Pd_2 on clean Si(100)-p(2×2) with buckled dimers, lowest-energy geometry found, no chemical reaction with the support by r2SCAN+rVV10 (remark: this method missed its lab check; an atom lies within the surface; the intact adatom is only metastable) → Eb/n relative to isolated adatoms (positive = attractive) 0.00 eV, reaction energy for cluster(N) → cluster(N−1) + isolated adatom, all adsorbed 0.00 eV
a 2-atom Zn cluster on α-cristobalite SiO2(101) with 2.4 OSiMe3 and 2.4 OH per nm², lowest form found, unreacted with the surface by HSE06+D3(BJ)//r2SCAN+rVV10 (remark: the same calculation in r2SCAN+rVV10 missed its lab check; an atom lies within the surface; may include a change of the surface itself; includes the cost of raising sunken adatoms to the surface) → Eb/n relative to isolated adatoms (positive = attractive) -0.07 eV, reaction energy for cluster(N) → cluster(N−1) + isolated adatom, all adsorbed -0.13 eV
a 3-atom Rh cluster on TiN(111), with a full layer of F in the places of the next N, lowest form found, including any reaction with the surface by r2SCAN+rVV10 (remark: this method missed its lab check; it reacts with the surface, and a lower structure may well be missing; an idealized termination) → Eb/n relative to isolated adatoms (positive = attractive) 0.99 eV
TiC(100)-supported Mn_4 cluster (bare support), lowest-energy geometry found, no chemical reaction with the support by PBEsol (remark: the same calculation in r2SCAN+rVV10 missed its lab check) → Eb/n relative to isolated adatoms (positive = attractive) 1.06 eV, reaction energy for cluster(N) → cluster(N−1) + isolated adatom, all adsorbed 2.07 eV, binding energy per atom relative to free atoms (positive = bound) 3.52 eV, reaction energy for dissociation into adsorbed fragments of 2 and 2 atoms 2.38 eV
a 6-atom Mn cluster on bare CoSi2(111), ending in a Si-Co-Si trilayer, lowest form found, unreacted with the surface by RPBE (remark: the same calculation in r2SCAN+rVV10 missed its lab check; a larger cell may hold a lower, longer shape; the flat form isn't level) → Eb/n relative to isolated adatoms (positive = attractive) -0.75 eV, reaction energy for cluster(N) → cluster(N−1) + isolated adatom, all adsorbed -1.16 eV, binding energy per atom relative to free atoms (positive = bound) 3.18 eV, reaction energy for dissociation into adsorbed fragments of 4 and 2 atoms -1.33 eV
a 6-atom Re cluster on bare β-Si3N4(0001), lowest form found, unreacted with the surface by HSE06+D3(BJ)//r2SCAN+rVV10 (remark: the same calculation in r2SCAN+rVV10 missed its lab check; the surface is metastable, as it has a lower form) → Eb/n relative to isolated adatoms (positive = attractive) 0.08 eV, binding energy per atom relative to free atoms (positive = bound) 5.77 eV
2-atom magnesium cluster on the (111) surface of iridium, lowest-energy geometry found, no chemical reaction with the support by r2SCAN+rVV10 (remark: this method missed its lab check) → Eb/n relative to isolated adatoms (positive = attractive) -0.09 eV, reaction energy for cluster(N) → cluster(N−1) + isolated adatom, all adsorbed -0.19 eV, per-atom energy with the bulk metal as zero -1.08 eV, binding energy per atom relative to free atoms (positive = bound) 2.90 eV
Zn_n (n = 4) on O-precovered W(110) (½ ML O in threefold hollows, 2×1 periodicity), lowest-energy geometry found, no chemical reaction with the support by r2SCAN+rVV10 (remark: this method missed its lab check; a larger cell may hold a lower, longer shape; the flat form isn't level) → Eb/n relative to isolated adatoms (positive = attractive) 0.18 eV, reaction energy for cluster(N) → cluster(N−1) + isolated adatom, all adsorbed -0.07 eV, per-atom energy with the bulk metal as zero 0.37 eV, binding energy per atom relative to free atoms (positive = bound) 1.31 eV, reaction energy for dissociation into adsorbed fragments of 2 and 2 atoms -0.02 eV
a 4-atom Nb cluster on θ-TaN(0001), with a full layer of NH in the places of the next N, lowest form found, unreacted with the surface by PBEsol (remark: the same calculation in r2SCAN+rVV10 missed its lab check; a larger cell may hold a lower, longer shape; rests on an intact structure that is metastable against reacting with the surface; an idealized termination) → Eb/n relative to isolated adatoms (positive = attractive) -0.11 eV, reaction energy for cluster(N) → cluster(N−1) + isolated adatom, all adsorbed 0.82 eV, per-atom energy with the bulk metal as zero 1.91 eV, reaction energy for dissociation into adsorbed fragments of 2 and 2 atoms 0.42 eV
a 2-atom In cluster on Rh(111), lowest form found, unreacted with the surface by PBEsol (remark: the same calculation in r2SCAN+rVV10 missed its lab check) → Eb/n relative to isolated adatoms (positive = attractive) 0.03 eV, reaction energy for cluster(N) → cluster(N−1) + isolated adatom, all adsorbed 0.06 eV, binding energy per atom relative to free atoms (positive = bound) 3.73 eV
InP(110)-supported Fe_3 cluster (bare support), putative global minimum, including any reaction with the surface by r2SCAN+rVV10 (remark: this method missed its lab check; an atom lies within the surface; it reacts with the surface, and a lower structure may well be missing) → Eb/n relative to isolated adatoms (positive = attractive) 0.25 eV, per-atom energy with the bulk metal as zero 0.93 eV, binding energy per atom relative to free atoms (positive = bound) 3.95 eV
a 5-atom Mg cluster on Ru(0001), with a full layer of H in fcc hollows, lowest form found, unreacted with the surface by PBEsol (remark: the same calculation in r2SCAN+rVV10 missed its lab check) → Eb/n relative to isolated adatoms (positive = attractive) 0.19 eV, reaction energy for cluster(N) → cluster(N−1) + isolated adatom, all adsorbed 0.27 eV, per-atom energy with the bulk metal as zero -0.01 eV, binding energy per atom relative to free atoms (positive = bound) 1.72 eV, reaction energy for dissociation into adsorbed fragments of 3 and 2 atoms 0.13 eV